Within r²SCAN, an ordered alloy with P on 1 of 8 N sites in AlN [P63mc] (wurtzite structure, neutral Al8N7P cell of symmetry P3m1, in shear on (10-10) along [-12-10], other stresses relaxed) is found to have a Cauchy shear stress at 21% shear strain of 13.6 GPa.

Cu [Fm-3m] (in shear on (001) along [100], other stresses relaxed) was studied in GGA-PBEsol, where its Cauchy shear stress at 1.4% shear strain equals 1.29 GPa, its Cauchy shear stress at 3.5% shear strain equals 3.15 GPa, its Cauchy shear stress at 7% shear strain equals 5.70 GPa, its Cauchy shear stress at 8.8% shear strain equals 6.55 GPa, its Cauchy shear stress at 10.5% shear strain equals 7.07 GPa and its Cauchy shear stress at 11.2% shear strain equals 7.12 GPa.

Within GGA-PBEsol, Pt [Fm-3m, No. 225] (in shear on (110) along [001], other stresses relaxed) (remark: sensitive to the electronic smearing; past the first instability in r2SCAN) is found to have a Cauchy shear stress at 7% shear strain of 4.78 GPa, a Cauchy shear stress at 10.5% shear strain of 6.48 GPa, a Cauchy shear stress at 14% shear strain of 7.61 GPa, a Cauchy shear stress at 15.8% shear strain of 7.88 GPa, a Cauchy shear stress at 17.5% shear strain of 7.99 GPa and a Cauchy shear stress at 21% shear strain of 7.70 GPa.

HfO2 [P21/c] (baddeleyite structure, axes a < b < c, β = 100°, in shear on (110) along [001], other stresses relaxed) was studied in r²SCAN (remark: past the peak, where the crystal may have given way), where its Cauchy shear stress at 14% shear strain equals 6.96 GPa.

Ordered Ga-for-In substitution (1 per 8 In sites) in InP [F-43m, No. 216] (neutral In7GaP8 cell of symmetry F-43m, in shear on (111) along [11-2], other stresses relaxed) was studied in RPBE, where its Cauchy shear stress at 42% shear strain equals 4.47 GPa.

WSi₂ [I4/mmm, No. 139] (C11b structure, in shear on (011) along [100], other stresses relaxed) was studied in r²SCAN (remark: past the first instability in r2SCAN), where its Cauchy shear stress at 17.5% shear strain equals 28.5 GPa, its Cauchy shear stress at 19.2% shear strain equals 27.6 GPa and its Cauchy shear stress at 21% shear strain equals 25.6 GPa.

Within RPBE, Si₃N₄ [P6₃/m, No. 176] (β-Si3N4-type structure, in shear on (10-10) along [-12-10], other stresses relaxed) (remark: past the peak, where the crystal may have given way) is found to have a Cauchy shear stress at 26.2% shear strain of 20.3 GPa.

MoSi₂ [I4/mmm, No. 139] (C11b structure, under a constant hydrostatic pressure of 8 GPa, in shear on (110) along [1-11], other stresses relaxed, stress and strain counted from the hydrostatic state) was studied in r²SCAN, where its Cauchy shear stress at 1.4% shear strain equals 2.94 GPa, its Cauchy shear stress at 3.5% shear strain equals 7.30 GPa, its Cauchy shear stress at 7% shear strain equals 14.2 GPa, its Cauchy shear stress at 10.5% shear strain equals 20.6 GPa, its Cauchy shear stress at 14% shear strain equals 25.9 GPa and its Cauchy shear stress at 17.5% shear strain equals 30.1 GPa.

GaAs [F-43m] (under a constant hydrostatic pressure of 4 GPa, in shear on (111) along [11-2], other stresses relaxed, stress and strain counted from the hydrostatic state) was studied in r²SCAN, where its Cauchy shear stress at 21% shear strain equals 5.42 GPa, its Cauchy shear stress at 24.5% shear strain equals 5.73 GPa, its Cauchy shear stress at 28% shear strain equals 5.86 GPa, its Cauchy shear stress at 31.5% shear strain equals 5.92 GPa, its Cauchy shear stress at 35% shear strain equals 5.85 GPa and its Cauchy shear stress at 38.5% shear strain equals 5.73 GPa.

Within r²SCAN, ordered C-for-Si substitution (1 per 32 Si sites) in Si [Fd-3m, No. 227] (neutral Si31C cell of symmetry I-43m, in shear on (111) along [11-2], other stresses relaxed) is found to have a Cauchy shear stress at 21% shear strain of 8.17 GPa, a Cauchy shear stress at 24.5% shear strain of 8.66 GPa, a Cauchy shear stress at 28% shear strain of 9.14 GPa, a Cauchy shear stress at 31.5% shear strain of 9.24 GPa, a Cauchy shear stress at 35% shear strain of 9.14 GPa and a Cauchy shear stress at 38.5% shear strain of 9.24 GPa.

Within GGA-PBEsol, RuAl [Pm-3m, No. 221] (under a constant hydrostatic pressure of 4 GPa, in shear on (110) along [001], other stresses relaxed, stress and strain counted from the hydrostatic state) is found to have a Cauchy shear stress at 1.4% shear strain of 1.99 GPa, a Cauchy shear stress at 3.5% shear strain of 4.94 GPa, a Cauchy shear stress at 7% shear strain of 9.56 GPa, a Cauchy shear stress at 10.5% shear strain of 13.5 GPa, a Cauchy shear stress at 14% shear strain of 16.6 GPa and a Cauchy shear stress at 17.5% shear strain of 18.8 GPa.

Ga₂O₃ [C2/m, No. 12] (β-gallia-type structure, axes b < c < a, β = 104°, in shear on (100) along [001], other stresses relaxed) was studied in RPBE, where its Cauchy shear stress at 18.4% shear strain equals 12.3 GPa and its Cauchy shear stress at 18.8% shear strain equals 12.3 GPa.

Within r²SCAN, ordered Al-for-Ga substitution (1 per 8 Ga sites) in GaN [P6₃mc, No. 186] (wurtzite structure, neutral Ga7AlN8 cell of symmetry P3m1, in shear on (10-10) along [-12-10], other stresses relaxed) is found to have a Cauchy shear stress at 21% shear strain of 19.2 GPa, a Cauchy shear stress at 24.5% shear strain of 20.4 GPa, a Cauchy shear stress at 28% shear strain of 20.8 GPa and a Cauchy shear stress at 31.5% shear strain of 20.0 GPa.

Within RPBE, Ag [Fm-3m, No. 225] (in shear on (110) along [1-10], other stresses relaxed) (remark: so low a stress is rough, and there may be a later peak) is found to have a Cauchy shear stress at 17.5% shear strain of 1.09 GPa and a Cauchy shear stress at 21% shear strain of 0.94 GPa.

SiC [F-43m, No. 216] (in shear on (111) along [-1-12], other stresses relaxed) was studied in RPBE, where its Cauchy shear stress at 21% shear strain equals 37.8 GPa, its Cauchy shear stress at 24.5% shear strain equals 43.0 GPa, its Cauchy shear stress at 28% shear strain equals 46.6 GPa, its Cauchy shear stress at 29.5% shear strain equals 47.1 GPa, its Cauchy shear stress at 31.5% shear strain equals 46.2 GPa and its Cauchy shear stress at 35% shear strain equals 38.3 GPa.

Within r²SCAN, La₂O₃ [P-3m1, No. 164] (A-type structure, in shear on (0001) along [-12-10], other stresses relaxed) (remark: the indices depend on the axes' setting, which may be turned 180° about c from the usual one) is found to have a Cauchy shear stress at 1.4% shear strain of 0.56 GPa, a Cauchy shear stress at 3.5% shear strain of 1.40 GPa, a Cauchy shear stress at 7% shear strain of 2.72 GPa, a Cauchy shear stress at 10.5% shear strain of 3.85 GPa, a Cauchy shear stress at 14% shear strain of 4.60 GPa and a Cauchy shear stress at 17.5% shear strain of 4.96 GPa.